free-standing GeO<sub>2</sub> in the rutile structure (P42/mnm, (110) slab, thickness = 4 cation layers), 2×1 cell, with 2 HCl taken up on each face per 36 Å² cell / r2SCAN+rVV10 (remark: not checked against measurements) / mean bond distance for surface chlorine with 1 nearest-neighbour cation: 2.26 angstrom / avg. Bader charge of surface Cl (1-fold cation-coordinated): -0.56 e / average bond length d<sub>avg</sub> of surface O coordinated to 3 metal atoms: 1.89 angstrom / average Bader charge of surface O_3c: -1.29 e / mean bond distance from surface OH to its 2 neighbouring cations: 1.92 angstrom / average Bader charge per surface OH group with 2 cation neighbors: -0.62 e
ferroelectric LiNbO3 (R3c), interstitial F / hybrid DFT (HSE06) (remark: a lower state may be missing; the guest may have taken a host atom's site; a charge may not be stable; the host's gap is unsure; this method missed its lab check) / (2+/3+) thermodynamic transition level above the valence band edge: 1.46 eV / (2+/3+) thermodynamic transition level below the conduction band edge: 3.67 eV / (+/2+) thermodynamic transition level above the valence band edge: 1.69 eV / (+/2+) thermodynamic transition level below the conduction band edge: 3.44 eV
gaseous RuBr4, name: ruthenium tetrabromide / binary-encounter-Bethe (BEB) theory on G0W0 levels//ωB97X-D3(BJ) (remark: not checked against measurements) / rate coefficient for ionization by electron impact (Maxwell–Boltzmann distribution, k_BT_e = 2 eV): 8e-16 m³/s / rate coefficient for ionization by electron impact (Maxwell–Boltzmann distribution, k_BT_e = 3 eV): 6.3e-15 m³/s / rate coefficient for ionization by electron impact (Maxwell–Boltzmann distribution, k_BT_e = 5 eV): 3.9e-14 m³/s / rate coefficient for ionization by electron impact (Maxwell–Boltzmann distribution, k_BT_e = 10 eV): 1.8e-13 m³/s
initially unpassivated palladium (111) surface with fluorine adsorbed to an areal density of 1.3 atoms/nm², removal of one surface atom as Pd(g), 0.79 nm² cell / r2SCAN+rVV10 (remark: not checked against measurements; an upper bound; its electronic state is in doubt; r2SCAN+rVV10's magnetism here may be an artefact) / removal energy of the most easily removed site found, with surface species providing any ligands: 5.27 eV
beta-Si3N4 (P63/m), C on Si's site next to Mg on Si's site, charge -1, spin 1/2, about C1 symmetry, nucleus: Si with 4 N at 1.70 to 1.75 Å, 1.7 Å from the atom with the most spin / DD-PBE0 on HSE06 geometries (remark: the isotropic part lacks core polarization) / A<sub>iso</sub>(²⁹Si): 27.1 MHz / A<sub>dip</sub>(²⁹Si) (A∥ = A<sub>iso</sub> + 2A_dip): -0.96 MHz
amorphous phase of In-Ga-Zn-O with 10:1:1 cation stoichiometry, O atom (neighbours Zn at 1.94 Å (which has 5 O), In at 2.17 Å (6 O), In at 2.18 Å (6 O), In at 2.38 Å (6 O)), defect-free, quenched sample 5, 1 eV broadening, energy scale calibrated to ZnO's measured peak / LAK with a full core hole on r2SCAN geometries (remark: not checked against measurements; a learned potential made the glass) / O K-edge absorption cross section at the 1st of 3 peaks: 0.88 Mb / O K-edge absorption cross section at the 2nd of 3 peaks: 1.04 Mb / σ<sub>peak</sub> (O K-edge XAS, peak 3 of 3): 0.70 Mb
a-InZnO (In:Zn = 1:2), Zn atom (bonded to 5 O and 1 H; to 6 O without the defect; 1.72 Å from the defect) at interstitial H (charge -1; as H on metal; nearest metals Zn at 1.7 Å, Zn at 1.7 Å, Zn at 2.6 Å, Zn at 2.7 Å and Zn at 2.9 Å) / DFT (r2SCAN) (remark: not checked against measurements; a learned potential made the glass; usually not the lowest form at this charge; includes a lasting rearrangement of the glass; without the cell's charged background, about 0.2 eV higher per unit of positive charge; with the core hole its sign may differ) / initial-state Zn 1s core-level shift (CLS) from the mean Zn binding energy in the defect-free film: 0.19 eV / change in the atom's initial-state Zn 1s binding energy on introducing the defect: 0.23 eV
a-InZnO (In:Zn = 2:1), O atom (neighbours Zn at 2.05 Å (which has 4 O), In at 2.10 Å (5 O), In at 2.22 Å (7 O), In at 2.24 Å (5 O); 3.9 Å from the defect) at an O vacancy holding one H (charge +1; as H on metal; the missing O was bonded to 4 In and 1 Zn; nearest metals Zn at 2.1 Å, In at 2.3 Å, In at 2.3 Å, In at 2.5 Å and In at 2.7 Å) / HSE06 ΔSCF on r2SCAN geometries (remark: not checked against measurements; a learned potential made the glass; without the cell's charged background, about 0.2 eV higher per unit of positive charge) / O 1s core-level binding energy shift relative to the O average in the defect-free film: 0.47 eV